Calculations on AlAs₃Ga₃P (space group Pmm2) (+1.5% uniaxial strain along [010], other dimensions held) with DFT (r2SCAN) (remark: doubtful) yield a mean electronic dielectric constant ε∞ of 10.28 and a long-wavelength index of refraction (isotropic average) of 3.206.
With hybrid DFT (HSE06), we obtain for CN₂VW₂ (space group C2) (at 15 GPa) a computed Eg of 0.00 eV.
Calculations on AuRhScZn (space group Pmmm) with r2SCAN-L (remark: doubtful: it includes the strain energy of another functional's geometry) yield an enthalpy of formation of -0.60 eV/atom.
With SevenNet-l3i5 (machine-learned potential), we obtain for AlGaCO (space group Pmm2) a V/N of 12.0 A^3/atom.
Calculations on Hg4SeTe3 (space group R3m) with DFT (r2SCAN) yield an enthalpy of formation of -0.20 eV/atom.
With PBEsol+D3, we obtain for BaSnF6 (space group R-3m) (-1% uniaxial strain along [11-20]) a V/N of 14.9 A^3/atom.
Calculations on Fr2NaH3 (space group I4/mmm) with DFT (r2SCAN) yield an enthalpy of formation of -0.13 eV/atom.
Calculations on CsInS₂ (space group R3̄m) with TASK (remark: doubtful) yield a directionally averaged hole effective mass (harmonic mean) of 0.818 mₑ.